Zn (zinc) (P6<sub>3</sub>/mmc, No. 194), mode I cleavage on (11-20), cut across the 1.30 Å interlayer gap; r2SCAN meta-GGA; decohesion stress at 1.05 Å opening without atomic relaxation: 12.8 GPa; decohesion stress at 1.4 Å opening without atomic relaxation: 9.04 GPa; decohesion stress at 1.9 Å opening without atomic relaxation: 5.35 GPa; decohesion stress at 2.6 Å opening without atomic relaxation: 2.64 GPa; decohesion stress at 3.6 Å opening without atomic relaxation: 0.76 GPa
alpha-alumina, complex of a gallium-on-aluminum substitution and a lanthanum-on-aluminum substitution, ground-state structure at each charge state q; HSE06 hybrid DFT (remark: not checked against measurements); minimum principal component of the elastic dipole tensor for q = 0 (positive = expansive): 22.0 eV; intermediate eigenvalue of the elastic dipole tensor in charge state 0 (positive for lattice expansion): 39.7 eV; maximum eigenvalue of the elastic dipole tensor P<sub>ij</sub> for q = 0 (positive = expansive): 40.2 eV
bixbyite indium oxide (Ia-3, No. 206), complex of a carbon-on-oxygen substitution and interstitial hydrogen, total magnetic moment 0 μB for q = +3 and 1 μB for q = +2, metastable configuration at q = +3; DD-r2SCAN (remark: it has rearranged away from the named sites; one charge is never the lowest (negative U); such values missed their lab check); energy released on relaxing charge state +3 from the equilibrium geometry of charge state +2 to its own: 1.25 eV; mean number of phonons emitted (Huang–Rhys factor) on relaxing in charge state +3 from the charge +2 geometry: 48; 1D effective phonon energy ħΩ, charge +3, +3/+2 CCD: 23 meV; energy released on relaxing charge state +2 from the equilibrium geometry of charge state +3 to its own: 1.36 eV; mean number of phonons emitted (Huang–Rhys factor) on relaxing in charge state +2 from the charge +3 geometry: 43; 1D effective phonon energy ħΩ, charge +2, +3/+2 CCD: 28 meV
α-cristobalite SiO2(101) with 4.9 single silanols per nm², band of the Si-O stretch of OH bonded to Si (one mode per cell) at the reacting site after the step Hf-O-H* + Ti(OMe)4 → Hf-O-Ti(OMe)3* + MeOH (earlier: HfCl4 binds at O-H and loses Cl as HCl, then H2O replaces the grafted group's Cl with OH, releasing HCl (three times)), 1.6 nm² cell; rev-vdW-DF2 (remark: not checked against measurements; the product may have lower forms); infrared band strength per cell for out-of-plane polarisation: 49 km/mol